First-principles data

Compound; Symmetry; Theory; Result
ordered Fe₅Co₆Al₀.₅In₀.₅; C2/m; PET-OMat-S (machine-learned potential); "Hill-averaged shear modulus G_H 79.22 GPa; Hill Young's modulus E_H 207.1 GPa; ω_max(Γ) of the simulation cell 336.2 cm⁻¹; enthalpy of mixing ΔH_mix from the Immm end members Fe₅Co₆In and Fe₅Co₆Al 2.055 meV/atom; ν_H 0.307; isotropic aggregate V_P 5.882 km/s"
GaAl₂P₂Sb; Cm; HSE06; formation enthalpy -0.48 eV per atom